First-principles data

Formula, Symmetry, System, Method, Result
Ta2FeCoPt4, Cmmm, -, rMS-RPBEl, D(E) averaged from about 0.2 eV below to about 0.2 eV above EF 0.368 states/eV per atom; spin polarization near the Fermi level -23.19 %; highest spin moment of any atom 2.398 Bohr magnetons
IrAgCuGa, F-43m, -, DFT-HSE06, D(E) averaged from about 0.2 eV below to about 0.2 eV above EF 0.298 states/eV per atom; average vF 9.242 10⁵ m/s
Nb3Ru, Immm, -, DFT-HSE06, D(E) averaged from about 0.2 eV below to about 0.2 eV above EF 0.463 states/eV per atom; average vF 6.283 10⁵ m/s
NiCu, I4_1/amd, -, DFT-HSE06, D(E) averaged from about 0.2 eV below to about 0.2 eV above EF 0.367 states/eV per atom; average vF 3.547 10⁵ m/s
ordered Mo0.375W0.625, Cmmm, lattice fixed to that of Ta3W5, DFT-PBEsol, D(E) averaged from about 0.2 eV below to about 0.2 eV above EF 0.493 states/eV per atom
ZrV2Ru3, P4/mmm, -, DFT-HSE06, D(E) averaged from about 0.2 eV below to about 0.2 eV above EF 0.442 states/eV per atom
MnRh2Al3, P4/mmm, ε_biax = +1.5% in the (001) plane, PBEsol+SOC, D(E) averaged from about 0.2 eV below to about 0.2 eV above EF 0.411 states/eV per atom; highest spin moment of any atom 2.186 Bohr magnetons; largest absolute orbital contribution to an atom's magnetic moment 0.039 Bohr magnetons
BaAuZn2Ga, Imm2, -, vdW-DF3-opt1, D(E) averaged from about 0.2 eV below to about 0.2 eV above EF 0.543 states/eV per atom